formula	space group	system	method	remark	result
tetragonal TaAl₃	I4/mmm	D022 structure, in shear on (110) along [1-11], other stresses relaxed	PBEsol	the same calculation in r2SCAN missed its lab check; in r2SCAN an instability sets in before the peak	ideal shear strength (first peak of the true stress) 13.8 GPa
InP	F4̄3m	ordered alloy with Al substituting for 1 of 8 In atoms, neutral In7AlP8 cell of symmetry F-43m, in shear on (111) along [11-2], other stresses relaxed	HSE06 on r²SCAN geometries	not checked against measurements; earlier instabilities weren't tested	ideal shear strength (estimated at r2SCAN's peak strain) 5.62 GPa